DD-PBE0 on HSE06 geometries predicts that a chromium dopant on a hafnium site in hafnium zirconate (HfZrO₄) (space group Pc, No. 7) (polar orthorhombic phase, Hf and Zr in alternate (001) planes, charge 0, spin 1, about C1 symmetry, nucleus: Cr with 6 O at 1.79 to 2.15 Å, part of the defect and with the most spin) (remark: transition-metal guests' couplings missed their lab check; the orbital term is left out, and may be large) has an isotropic ⁵³Cr hyperfine coupling constant of 28.5 MHz and a ⁵³Cr dipolar hyperfine coupling A_dip (A∥ = A_iso + 2A_dip) of -11.5 MHz.